DFT results

* KGaTe2 (space group I-42d): r2SCAN+rVV10 volumetric mass density 4.30 g/cm3, formation energy ΔE_cp relative to the most competing phases 51 meV atom⁻¹, energy of cohesion 3.03 eV per atom
* CaGe2O5 (space group Cmce): HSE calculated band gap 4.35 eV
* Cu2Al2SeS3 (space group C2): r²SCAN calculated E_g^dir 2.02 eV
* Zn2Mn3O8 (space group P63mc): HSE calculated band gap 2.98 eV
* SrCu9Ge4 (space group I4/mcm): r²SCAN incompressibility 119 GPa
* TmCuGa3(112) slab (space group I4mm): RPBE (remark: on the Ga side of (112), next to Cu, Ga and Tm) RPBE energy of N2 fragments coadsorbed on neighboring sites 0.21 eV
* GaNbO3 (space group R-3): r2SCAN+rVV10 magnetic moment per atom 0.00 μB per atom
* ordered Cd0.8Zn0.2Se (space group I-4m2): r2SCAN+rVV10 calculated band gap 1.10 eV
* Sc3NiGe2 (space group Pnma), (101) surface: r²SCAN molecular H2 adsorption energy (DFT, r2SCAN) -0.21 eV
* MgZrO3(20-25) slab (space group R-3): r²SCAN surface energy 1.30 J m-2
* Zr3Ge2(111) slab (space group P4/mbm): r²SCAN workfunction 4.06 eV
* CsK2Au3Sb2 (space group R-3m), C_i: the study of a defect (r2SCAN+rVV10, against HSE06's band edges) E_form (mid-gap Fermi level, growth conditions favoring the defect) 3.97 eV, interstitial formation energy at mid-gap (elemental reference) 3.97 eV
* La6As5Se (space group C2/m), (131) surface: GGA-PBEsol workfunction 3.31 eV
* TaV2W2Si10(105) slab (space group I4/mmm): r²SCAN surface energy 2.30 J m-2
* PrZnGe (space group P63/mmc), (10-14) surface: RPBE DFT (RPBE) adsorption energy for O* -1.82 eV
* TiTa2Mo (space group Immm), (010) surface: the study of adsorption in HSE06+D4 (starting from r2SCAN's structures) ΔE_ads of H (HSE06-D4) -1.24 eV